Computed values

Within r²SCAN, a substitutional Ca impurity at the Al site complexed with a N vacancy (CaAl–VN) in aluminium nitride (AlN) (in its lowest form at each charge) (remark: not checked against measurements) is found to have an algebraically smallest eigenvalue of P_ij, the elastic dipole tensor, in the 0 charge state (positive if the crystal expands) of 7.8 eV, a second-largest principal component of the elastic dipole tensor for charge state 0 (positive if the defect expands the lattice) of 11.1 eV and a largest principal value of the elastic dipole tensor in charge state 0 (positive for lattice expansion) of 16.3 eV. Within HSE06 ΔSCF on r2SCAN geometries, a Ga atom (with a share of the trapped electrons; neighbours O at 1.89, 1.92 and 1.92 Å; H at 2.13 Å; nearest metal Ga at 2.39 Å; 1.44 Å from the defect) at an O vacancy holding one H (charge -1; as H on metal; the missing O was bonded to 1 In and 2 Ga; nearest metals Ga at 1.4 Å, Ga at 1.6 Å, In at 2.4 Å, Ga at 2.9 Å and Ga at 3.4 Å) in amorphous In-Ga oxide (In:Ga = 1:5) (remark: not checked against measurements; a learned potential made the glass; metals trap two of the electrons, and in HSE06 such forms are almost never as stable as charge +1; without the cell's charged background, about 0.2 eV higher per unit of positive charge) is found to have a Ga 2p core-level binding energy shift relative to the Ga average in the defect-free film of -0.66 eV. Substitutional P on the As site at the Ga core of the Lomer edge dislocation in gallium monoarsenide (GaAs) (space group F-43m) (Burgers vector 1/2⟨110⟩, line along ⟨110⟩, glide plane (001), core structure: 5/7 ring, one defect per 16.0 Å of line) was studied in r²SCAN (remark: the crystal between the cell's cores is strongly sheared), where its P nearest-neighbour distance at the dislocation core (q = 0) equals 2.31 Å, its Löwdin atomic charge of P at the dislocation core (defect charge state 0) equals -0.06 e, its separation between the most favourable binding site and the centre of the dislocation core in charge state 0 equals 5.8 Å and its Voronoi excess volume, before segregation, of its most favourable core site at charge 0 equals -7.2 %. Within PBEsol on rescaled r2SCAN geometries, a free-standing 3.04 nm thick (111) film of ZrN (space group Fm-3m) (23 atomic layers, both faces Zr-terminated, 300 K, current along [10-1]) (remark: not checked against measurements; functionals differ widely on its moments; another spin state competes) is found to have a width-normalized ballistic conductance of 27.1 G₀/nm, an area-specific ballistic conductance G_bal/A of 0.695 ×10¹⁵ S/m², a Sharvin conductance per unit area relative to the bulk value of 0.607, a conductivity relative to bulk at the same constant relaxation time of 0.338 and a proportion of the ballistic conductance G_bal in the spin channel with the higher transmission of 50 %. Within rev-vdW-DF2 on r2SCAN+rVV10 geometries, the reaction Si-C + CH3OH → Si-OCH3 + H-C of one molecule with one Si-C bond in amorphous SiBCN network in which 8% of the atoms are hydrogen (simulation cell Si₂₈B₂₄N₅₄C₈H₁₀) (at one 1.9 Å bond picked as typical, with the attacked Si bonded to 2 N and 2 C, and the leaving C to 2 B and 2 Si at angles of 95°, 115° and 130° to the bond) (remark: barely checked against measurements; the glass is a bond-switching model; other bonds change too; this glass's gap and easiest reactions may be those of defects; probably about 0.2 eV too low, to judge by coupled cluster on molecules; includes the molecule's move from another atom, where it may react more easily; the attacked bond doesn't fully break) is found to have a ΔE‡ relative to the molecule's lowest minimum beside the bond of 2.46 eV. the first transition state in the aqueous cleavage of the Si-C bond of Si(OH)3-CH3 (a cluster model of a low-k organosilicate) by acid hydrolysis with H3O⁺ (6 further explicit waters, etchant at 1 mol/L, dissociative path; at this point: Si-C breaks and H transfer) was studied in ωB97M-V/SMD//B3LYP-D4, where its Si(central)–C(leaving) Wiberg index equals 0.43, its q_IAO(central Si) equals 1.93 e and its charge of the departing C atom in the intrinsic atomic orbital basis equals -0.92 e. Within PBEsol on HSE06 geometries, substitutional Si complexed with H at an interstitial site (Si_Ge–Hᵢ) in germanium (Ge) (at the measured lattice, charge 0, spin 1/2, about C3v symmetry, nucleus: Ge with 4 Ge at 2.44 to 2.45 Å, 5.91 Å from the atom with the most spin, mean of 3 alike) (remark: this charge is never the stable one; probably depends on the cell's size; the isotropic part lacks core polarization) is found to have an a_iso(⁷³Ge) of -15.1 MHz and a uniaxial part (A∥ − A_iso)/2 of the Ge-73 hyperfine tensor of -0.18 MHz. Sn adatom at a close-packed Ni(100) step was studied in RPBE, where its step attachment energy at the ascending step edge, relative to the terrace (negative if bound to the step) equals -0.309 eV. Within PBEsol, the band of the C-H stretch of CH2 bonded to C and two Rh (mixed with the C-H stretch of CH3 bonded to C; the higher in wavenumber of 2 such; one mode per cell) at the reacting site before the step Et* + H* → C2H6 (earlier: C2H6 dissociates at a bond to H) on clean (111) surface of rhodium (1.0 nm² cell) (remark: such values missed their lab check in r2SCAN+rVV10) is found to have a harmonic frequency of 2939 1/cm. Within HISS, a substitutional Mg impurity at the Si site complexed with a substitutional Mg impurity at the Si site (MgSi–MgSi) in 4H-carborundum (space group P6₃mc) (on the quasi-cubic site of Si and the quasi-cubic site of Si, net spin 2 μB at charge -2 and 1 μB at charge -3) (remark: the spin is unsure; the pair isn't bound at some charges; such values missed their lab check) is found to have a vertical transition energy for radiative electron capture, initial charge state -2 of 1.50 eV, a vertical optical transition energy for electron ionization at q = -3 of 2.43 eV, a vertical PL energy, valence band hole captured by the defect at q = -3 of 1.25 eV and an optical ionization energy (vertical) for hole detrapping from charge -2 of 2.18 eV. Within LAK with a full core hole on r2SCAN geometries, the mean spectrum of 8 random O atoms in In-Ga-Zn oxide (amorphous, 1:4:1 metal atomic ratio) (defect-free, quenched sample 2, 1 eV broadening, energy scale calibrated to ZnO's measured peak) (remark: such values missed their lab check; a learned potential made the glass) is found to have an O K-edge onset energy (σ = 0.25 Mb) of 532.57 eV, a center of gravity of the O K-edge absorption from 528 to 548 eV of 538.88 eV and an energy of the sole O K-edge XANES peak of 535.0 eV. 3C-SiC (F-43m) at a substitutional Se doping level of 7.6×10²⁰/cm³ (1.56% of C sites) (periodic array of neutral dopants, at the undoped r2SCAN lattice, no spin-orbit coupling) was studied in TASK on r2SCAN geometries (remark: the same calculation in HSE06 missed its lab check), where its optical effective mass m*_opt from rigidly filling the undoped host's conduction band with as many electrons equals 0.348 m0 and its rigid-band unscreened plasma energy of the pristine host at equal electron density equals 2.45 eV.